Calculated properties

With PBEsol on r²SCAN+rVV10 geometries, we obtain for a wurtzite ZnO(0001) capacitor with Hf(0001) electrodes under short-circuit boundary conditions (8 cation layers, hexagonal close-packed Hf strained to fit the film, single ferroelectric domain) (remark: the same calculation in r2SCAN+rVV10 missed its lab check; an interface reacted; sensitive to the k-mesh; a band edge is near the Fermi level in r2SCAN+rVV10, so carriers may spill into the film; includes any change in the interface's bonding) a Φn(P away from electrode) − Φn(P toward electrode) of -0.22 eV.
With LDA on r²SCAN+rVV10 geometries, we obtain for a shorted metal-ferroelectric-metal structure of Pca2_1 Hf0.5Zr0.5O2(001) with Ti-terminated TiN(111) as top and bottom electrodes (8 cation planes thick, ordered alloy, rock-salt TiN strained to fit the film, single domain, polarization counted from cubic fluorite, with Si in place of all the outermost cations at its top interface, at the bottom electrode) (remark: the same calculation in r2SCAN+rVV10 missed its lab check; an interface reacted; includes any change in the interface's bonding) a Φn(P away from electrode) − Φn(P toward electrode) of 0.46 eV.
With LDA on r²SCAN+rVV10 geometries, we obtain for a shorted capacitor of polar (Pca21) Hf0.5Zr0.5O2 (001) between Mo(110) electrodes (8 cation planes thick, ordered alloy, bcc Mo strained to fit the film, abrupt single-domain model, polarization counted from cubic fluorite, with Sr in place of all the outermost cations and 1 O removed for each outermost cation at its top interface, at the top electrode) (remark: the same calculation in r2SCAN+rVV10 missed its lab check; includes any change in the interface's bonding) a Φn(P away from electrode) − Φn(P toward electrode) of -0.33 eV.
With r²SCAN+rVV10, we obtain for the short-circuited Ru(0001)/Pca2_1-Hf0.5Zr0.5O2(111)/Ru(0001) heterostructure (6 cation planes thick, ordered alloy, hcp Ru strained to fit the film, abrupt single-domain model, polarization counted from cubic fluorite, with Mo in place of all the outermost cations and 1 O added for each outermost cation at its top interface, at the top electrode) (remark: this method missed its lab check; rough, as the potential in the film isn't linear; includes any change in the interface's bonding) a Φn(P away from electrode) − Φn(P toward electrode) of 0.16 eV and an effective screening length of the electrodes of 0.021 Å.
With LDA on r²SCAN+rVV10 geometries, we obtain for a short-circuited capacitor of orthorhombic Pca2_1 Hf0.5Zr0.5O2(001) with TaC(001) electrodes (8 cation monolayers, chemically ordered, rocksalt TaC epitaxially strained to the ferroelectric, atomically sharp interfaces, monodomain, P referenced to the Fm-3m fluorite phase) (remark: the same calculation in r2SCAN+rVV10 missed its lab check; the electrode is strained by up to 5.3%; includes any change in the interface's bonding) a Φn(P away from electrode) − Φn(P toward electrode) of 1.45 eV.
Calculations on a RuAl(110)/Pca2_1-Hf0.5Zr0.5O2(001)/RuAl(110) heterostructure under short-circuit boundary conditions (8 cation planes thick, ordered alloy, CsCl-type RuAl strained to fit the film, abrupt single-domain model, polarization counted from cubic fluorite, with 1/2 O removed and 1/2 N added for each outermost cation at its top interface, at the bottom electrode) with RPBE on r²SCAN+rVV10 geometries (remark: the same calculation in r2SCAN+rVV10 missed its lab check; includes any change in the interface's bonding) yield a Φn(P away from electrode) − Φn(P toward electrode) of -0.04 eV.
Calculations on the short-circuited Al(110)/Pca2_1-Hf0.5Zr0.5O2(001)/Al(110) heterostructure (8-cation-layer film, cation-ordered, fcc Al electrodes strained to the film's lattice, monodomain, sharp interfaces, polarization referenced to the cubic fluorite phase) with LDA on r²SCAN+rVV10 geometries (remark: the same calculation in r2SCAN+rVV10 missed its lab check; the electrode is strained by up to 6.9%; an electrode reconstructed; includes any change in the interface's bonding) yield a Φn(P away from electrode) − Φn(P toward electrode) of -0.42 eV.
With PBEsol with a finer k-mesh on r²SCAN+rVV10 geometries, we obtain for a wurtzite Al0.67Sc0.33N(0001) film sandwiched between two Mo(110) electrodes under short-circuit boundary conditions (8 cation planes thick, ordered alloy with zigzag chains of the rarer cation, bcc Mo strained to fit the film, abrupt single-domain model, with 1/3 N removed and 1/3 O added for each outermost cation at its top interface, at the top electrode) (remark: the same calculation in r2SCAN+rVV10 missed its lab check; includes any change in the interface's bonding) a Φn(P away from electrode) − Φn(P toward electrode) of 0.19 eV.
Calculations on a wurtzite Al0.67Sc0.33N(0001) capacitor with Co(0001) electrodes under short-circuit boundary conditions (8-cation-layer film, minority cations ordered in zigzag chains, hcp-Co electrodes strained to the film lattice, monodomain model with sharp interfaces) with PBEsol on r²SCAN+rVV10 geometries (remark: the same calculation in r2SCAN+rVV10 missed its lab check; an electrode reconstructed; includes any change in the interface's bonding) yield a Φn(P away from electrode) − Φn(P toward electrode) of -0.08 eV.
With r²SCAN+rVV10, we obtain for a zero-bias junction of w-AlN(0001) with Ti-terminated TiN(111) on both sides (8 cation planes thick, rock-salt TiN strained to fit the film, abrupt single-domain model, with 1/3 N added for each outermost cation at its top interface, at the bottom electrode) (remark: this method missed its lab check; includes any change in the interface's bonding) a Φn(P away from electrode) − Φn(P toward electrode) of -0.39 eV and an effective screening length of the electrodes of -0.013 Å.
With LDA on r²SCAN+rVV10 geometries, we obtain for a wurtzite Al0.86B0.14N(0001) film sandwiched between two Rh(111) electrodes under short-circuit boundary conditions (tFE = 8 cation layers, ordered alloy (minority-cation zigzag chains), Rh (fcc) strained to the FE, abrupt interfaces, single domain) (remark: the same calculation in r2SCAN+rVV10 missed its lab check; includes any change in the interface's bonding) a Φn(P away from electrode) − Φn(P toward electrode) of 0.82 eV.
With TASK on r²SCAN+rVV10 geometries, we obtain for a shorted metal-ferroelectric-metal structure of Pca2_1 Hf0.5Zr0.5O2(001) with O-terminated RuO2(100) as top and bottom electrodes (8 cation planes thick, ordered alloy, rutile RuO2 strained to fit the film, abrupt single-domain model, polarization counted from cubic fluorite, with 1/2 O added and 1/2 H added for each outermost cation at its top interface, at the bottom electrode) (remark: the same calculation in r2SCAN+rVV10 missed its lab check; sensitive to spin; includes any change in the interface's bonding) a Φn(P away from electrode) − Φn(P toward electrode) of 1.69 eV.